Simulation summary

B3LYP run on Cu2Al2STe3 [C2] finished: theoretical widest gap near the Fermi level = 2.490 eV, theoretical gap between filled and empty levels = 2.490 eV
GW (G₀W₀@r²SCAN) run on Cu2CoGeS4 [I-42m] (remark: not the ground state) finished: theoretical widest gap near the Fermi level = 0.249 eV, theoretical gap between filled and empty levels = 0.249 eV
HSE03 run on Ba3NiO4 [R-3c], Re substituting for Ni, 1 in 4 finished: theoretical widest gap near the Fermi level = 0.920 eV, theoretical gap between filled and empty levels = 0.566 eV, net spin moment of the cell = 7 μB, largest spin moment on one atom = 1.544 μB
PBEsol run on CaGe2O5 [Pbam], Se substituting for Ge (6-fold site), 1 in 8 finished: theoretical widest gap near the Fermi level = 2.221 eV, theoretical gap between filled and empty levels = 2.221 eV
HSE06 run on HfAuAl [F-43m], neutral Au-on-Al antisite, 48-atom cell finished: theoretical widest gap near the Fermi level = 0.693 eV, theoretical gap between filled and empty levels = 0.000 eV
PBEsol run on Ag2ZnGeSe4 [I-4], Cl substituting for Se, 1 in 16 (remark: doubtful) finished: theoretical widest gap near the Fermi level = 0.408 eV
HSEsol run on Mg2SiO4 [P-3m1], Nb replacing Mg (site 2 of 2), 1 in 12 finished: theoretical widest gap near the Fermi level = 4.153 eV, theoretical gap between filled and empty levels = 1.977 eV, net spin moment of the cell = 3 μB, largest spin moment on one atom = 1.697 μB; vs experiment: undoped Mg2SiO4 (forsterite, Pnma): band gap = 7.8 eV
HSE12s run on cubic TlMnCl3 finished: theoretical widest gap near the Fermi level = 5.267 eV, theoretical gap between filled and empty levels = 5.267 eV, largest spin moment on one atom = 4.614 μB; vs experiment: TlMnCl3 (phase not stated): ordered moment = 4.7 μB (for Mn, 77 K)
HSE06 run on Sc2MnTeO8 [Cmmm], neutral Mn-on-Sc antisite, 24-atom cell finished: theoretical widest gap near the Fermi level = 1.305 eV, theoretical gap between filled and empty levels = 1.305 eV, net spin moment of the cell = 10 μB, largest spin moment on one atom = 3.437 μB
MS0 run on ZnVF5 [C2/c], O replacing F (site 1 of 3), 10% O (remark: doubtful) finished: theoretical widest gap near the Fermi level = 2.256 eV
MS-B86bl run on Cu2ZnSiSe4 [Pmn21], Pb replacing Zn, 1 in 4 finished: theoretical widest gap near the Fermi level = 0.911 eV, theoretical gap between filled and empty levels = 0.911 eV; vs experiment: undoped Cu2ZnSiSe4 (wurtz-stannite, Pmn21): band gap = 2.2 eV (indirect, E parallel to c, extrapolated to 0 K)
DD-RSH-CAM run on BaPbHgO2Br2 [Cm], Cu substituting for Hg, 1 in 4 (remark: doubtful) finished: theoretical widest gap near the Fermi level = 4.572 eV